Simulation summary

MoH2* → MoH* + H* on the Si-terminated Mo5Si3(110) surface by RPBE//rev-vdW-DF2 (remark: this method puts whole depositions too far uphill) → surface reaction energy ΔE, each adsorbate in its own cell -0.08 eV
CH2C(O)CHC(C)O* → CH2C(CH)O* + CCO* on Ru(10-11) by optB88-vdW//rev-vdW-DF2 (remark: not checked against measurements) → surface reaction energy ΔE, each adsorbate in its own cell -0.02 eV
reaction Al(CH3CH(CH2)CH3)* → Al* + CH3CH(CH2)CH3* on Al/Sc-terminated Al3Sc(111) by RPBE//rev-vdW-DF2 (remark: this method puts whole depositions too far uphill) → surface reaction energy ΔE, each adsorbate in its own cell 0.59 eV
CCCCC* → CCCC* + C* on Al-terminated Al3Ta(110) by optB88-vdW//rev-vdW-DF2 (remark: not checked against measurements) → surface reaction energy ΔE, each adsorbate in its own cell 0.67 eV
reaction H2* → 2 H* on Si-terminated hexagonal MoSi2(10-11) by RPBE//rev-vdW-DF2 (remark: not checked against measurements) → surface reaction energy ΔE, each adsorbate in its own cell -0.64 eV
otherwise hydrogen-terminated Si(110) surface, reaction GeH3* → GeH* + H2(g) (elimination from an adsorbed fragment; the group's H leaves with one of its own H atoms) at two bonded surface atoms (Si-GeH3 and Si-H), 1.25 nm² surface cell by rev-vdW-DF2//r²SCAN+rVV10 (remark: not checked against measurements; the surface rearranged as it relaxed) → net reaction energy to the desorbed, separated products 1.08 eV, ΔE(ads. products), pre-desorption reaction energy 1.01 eV, desorption energy of the volatile product 0.08 eV
NH2NH(a) → NH2N(a) + H(a) on the Rh(211) facet by RPBE//rev-vdW-DF2 (remark: not checked against measurements) → surface reaction energy ΔE, each adsorbate in its own cell -0.10 eV
amorphous Al2O3 with 7.2 OH/nm², reaction SiMe2Cl2 → SiMe2Cl* + Cl* (SiMe2Cl2 = dichlorodimethylsilane), 1.11 nm² supercell by r²SCAN+rVV10 (remark: not checked against measurements; a product has no bond to the surface, and might desorb; one patch of a glass that a learned potential made; the slab has a lower form) → annealed-surface reaction energy, separated reactants to adsorbed products -1.40 eV
SiHBr3(a) → SiBr3(a) + H(a) on the Mo(110) facet by r²SCAN+rVV10//rev-vdW-DF2 (remark: not checked against measurements) → surface reaction energy ΔE, each adsorbate in its own cell -1.34 eV
bare CoSi2(111), ending in a Si-Co-Si trilayer, reaction Hf(NMe2)4 → Hf(NMe2)3* + NMe2* (Hf(NMe2)4 = tetrakis(dimethylamido)hafnium), 1.10 nm² cell by r²SCAN+rVV10 (remark: not checked against measurements) → reaction energy from the separated reactants to the adsorbed products -3.67 eV
elementary step *SiClN(C(CH3)(NCH3))(CH3) → *SiN(C(CH3)(NCH3))(CH3) + *Cl over NiSi2(111) (Si-terminated) by optB88-vdW//rev-vdW-DF2 (remark: not checked against measurements) → surface reaction energy ΔE, each adsorbate in its own cell -0.06 eV
conversion of adsorbed CH2CHCH and adsorbed oxygen into adsorbed CH2CHC and adsorbed OH on Ir(111) by r²SCAN+rVV10//rev-vdW-DF2 (remark: not checked against measurements) → surface reaction energy ΔE, each adsorbate in its own cell 0.05 eV
amorphous Si3N4 with 4.3 NH2 and 4.3 NH per nm², reaction CF3COOH → C2O2F3* + H*, 1.16 nm² cell by rev-vdW-DF2//r²SCAN+rVV10 (remark: not checked against measurements; its edge-sharing tetrahedra may be unusually reactive; one patch of a glass that a learned potential made; the slab has a lower form) → reaction energy from the separated reactants to the adsorbed products -1.35 eV
otherwise clean Ge(001)-2×1, reaction H* + H* → H2(g) (recombinative desorption) at neighbouring atoms of two dimers in one row (Ge-H and Sn-H), 2.56 nm² cell by r²SCAN+rVV10 (remark: not checked against measurements) → net reaction energy to the desorbed, separated products 0.65 eV, ΔE(ads. products), pre-desorption reaction energy 0.65 eV, desorption energy of the volatile product 0.00 eV
amorphous HfO2 with 6.7 OH/nm², reaction Mo(CO)6 → Mo(CO)5* + CO, 1.19 nm² supercell by rev-vdW-DF2//r²SCAN+rVV10 (remark: not checked against measurements; one patch of a glass that a learned potential made) → reaction energy from the separated reactants to the adsorbed products 0.03 eV, ΔE_rxn (separated reactants → separated products) 0.28 eV, ΔE_des (gaseous product) 0.26 eV
SiHI(ads) → SiI(ads) + H(ads) on Ni-terminated δ-Ni2Si(100) (axes b < a < c) by r²SCAN+rVV10//rev-vdW-DF2 (remark: not checked against measurements; a bond is so stretched that an adsorbate may be little more than its pieces) → surface reaction energy ΔE, each adsorbate in its own cell 0.16 eV
4H-SiC(0001) with single-bilayer steps and hydrogen passivation everywhere but the reaction site, reaction SiH2Cl* + H* → SiH2* + HCl(g) (elimination from an adsorbed fragment; the group's Cl leaves with the other site's H, and its Si atom bonds to that site) at an atom of a step's edge and a top atom bonded to it (C-SiH2Cl and Si-H), 2.62 nm² surface cell by HSE06-D3(BJ)//r²SCAN+rVV10 (remark: not checked against measurements; the initial surface has a lower form) → net reaction energy to the desorbed, separated products 2.65 eV, ΔE(ads. products), pre-desorption reaction energy 2.37 eV
clean TiN(100), reaction Ru(C6H6)(chd) → Ru(chd)* + C6H6* (Ru(C6H6)(chd) = (benzene)(1,3-cyclohexadiene)ruthenium) at a full inhibitor layer of acetylacetone (enol) (bound by Hacac → C5H7O2* + ½ H2; 3.4 per nm²), less one molecule per cell,, 1.78 nm² supercell by r²SCAN+rVV10 (remark: not checked against measurements) → reaction energy from the separated reactants to the adsorbed products 0.24 eV
amorphous SiO2 with 4.1 OH/nm², reaction [C2F3O2]* + Ru(EtCp)2 → EtCp* + [C2F3O2]Ru(EtCp) (Ru(EtCp)2 = bis(ethylcyclopentadienyl)ruthenium) at a full inhibitor layer of CF3COOH (bound by CF3COOH + OH* → C2O2F3* + H2O; 3.4 per nm²), 1.45 nm² supercell by ωB97M-V//r²SCAN+rVV10 (remark: not checked against measurements; one patch of a glass that a learned potential made; the slab has a lower form) → reaction energy from the separated reactants to the adsorbed products 2.15 eV, ΔE_rxn (separated reactants → separated products) 2.58 eV
amorphous Si36O75H6 cell representing SiO2 with one OH per six silicon atoms, reaction Si-OH + H2O → Si-OH + H2O of one molecule with one Si-OH bond, at one typical 1.61 Å bond of the attacked SiO4 unit, leaving O attached to 1 H and 1 Si, its other bond at 127° to this one by PBE0-D3(BJ) on r²SCAN+rVV10 geometries (remark: the same calculation in r2SCAN+rVV10 missed its lab check on reaction energies; the glass is a bond-switching model; an exchange, so it measures only a rearrangement of the glass) → reaction energy ΔE (from the isolated molecule and bare glass, byproduct released as gas, negative if favorable) -0.01 eV
the reaction SiH2Br* → SiHBr* + H* on Si-terminated Mo3Si(110) by RPBE//rev-vdW-DF2 (remark: not checked against measurements) → surface reaction energy ΔE, each adsorbate in its own cell 0.13 eV
reaction Ta(cyclo[CCHCHCHCH])* → Ta* + cyclo[CCHCHCHCH]* on N-terminated ε-TaN(10-11) by r²SCAN+rVV10//rev-vdW-DF2 (remark: this method puts whole depositions too far uphill) → surface reaction energy ΔE, each adsorbate in its own cell 1.06 eV
CuH(a) → Cu(a) + H(a) dissociation step on the Al-terminated (001) facet of θ-CuAl2 by optB88-vdW//rev-vdW-DF2 (remark: this method puts whole depositions too far uphill; the surface itself rearranges) → surface reaction energy ΔE, each adsorbate in its own cell 0.17 eV
HfSiO4 glass, reaction Hf-O + NH3 → Hf-NH2 + H-O of one molecule with one Hf-O bond, one typical bond, r = 2.16 Å, θ(Hf–O–Hf) = 90°/147° to it, nearest neighbors of attacked Hf: 7 O, of leaving O: 3 Hf by r²SCAN+rVV10 (remark: this method missed its lab check on reaction energies; a learned potential made the glass; other bonds change too; the search is unsure in glasses with a metal; the attacked bond doesn't fully break) → reaction energy relative to the gas-phase molecule and the pristine glass (negative = exothermic) 0.48 eV
the reaction BO* → B* + O* on Co/Si-terminated CoSi(100) by optB88-vdW//rev-vdW-DF2 (remark: not checked against measurements) → surface reaction energy ΔE, each adsorbate in its own cell 1.38 eV
bare Pt(111), reaction [C6H6N]H* + HfCl4 → [C6H6N]HfCl3* + HCl at a full inhibitor layer of aniline (bound by aniline → aniline*; 1.8 per nm²), 1.67 nm² cell by rev-vdW-DF2//r²SCAN+rVV10 (remark: not checked against measurements) → ΔE_rxn (separated reactants → separated products) 0.84 eV
clean W(110) surface, reaction Zr(NMe2)4 → Zr(NMe2)3* + NMe2* (Zr(NMe2)4 = tetrakis(dimethylamido)zirconium) at a full inhibitor layer of bis(dimethylamino)dimethylsilane (bound by SiMe2(NMe2)2 → SiC4H12N* + C2H6N*; 1.3 per nm²), 1.48 nm² supercell by rev-vdW-DF2//r²SCAN+rVV10 (remark: not checked against measurements; a product has no bond to the surface, and might desorb; includes a rearrangement of the surface; the inhibitors move aside, over an unknown barrier) → reaction energy from the separated reactants to the adsorbed products -0.59 eV
bare rutile GeO2(110), etch step HCl(g) → Cl (on 1 Ge) + H (on 1 O) (HCl splitting its H-Cl bond, starting over Ge and O), 1.07 nm² cell by rev-vdW-DF2//r²SCAN+rVV10 (remark: not checked against measurements; sensitive to the slab's thickness) → ΔE_rxn from isolated reactants to product -1.62 eV
In2O3 glass, reaction In-O + HF → In-F + H-O of one molecule with one In-O bond, one 2.24 Å bond, chosen for its low-lying saddle point, between the attacked In (bonded to 5 O) and the leaving O (bonded to 4 In, at 97°, 101° and 135° to the bond) by r²SCAN on r²SCAN+rVV10 geometries (remark: the same calculation in r2SCAN+rVV10 missed its lab check on reaction energies; a learned potential made the glass; other bonds change too; the search is unsure in glasses with a metal; the molecule falls apart with no barrier) → reaction energy relative to the gas-phase molecule and the pristine glass (negative = exothermic) -0.60 eV
bond-breaking step that turns adsorbed BBB into adsorbed B2 plus boron adatom on Ni/Si-terminated NiSi(111) by r²SCAN+rVV10//rev-vdW-DF2 (remark: not checked against measurements; the surface itself rearranges) → surface reaction energy ΔE, each adsorbate in its own cell -0.29 eV
the reaction Mo(NH3)Cl5* → Mo(HCl)(NH2)Cl4* on Mo/N-terminated β-Mo2N(001) by RPBE//rev-vdW-DF2 (remark: this method puts whole depositions too far uphill) → surface reaction energy ΔE, each adsorbate in its own cell 2.30 eV
amorphous SiN:H containing 20 at.% hydrogen (modeled as Si44N62H26), reaction Si-H + HF → Si-F + H2 of one molecule with one Si-H bond, one representative bond, length 1.49 Å, reacting Si center with 1 H and 3 N neighbors, departing H with 1 Si by r²SCAN on r²SCAN+rVV10 geometries (remark: the same calculation in r2SCAN+rVV10 missed its lab check on reaction energies; the glass is a bond-switching model) → reaction energy ΔE (from the isolated molecule and bare glass, byproduct released as gas, negative if favorable) -1.53 eV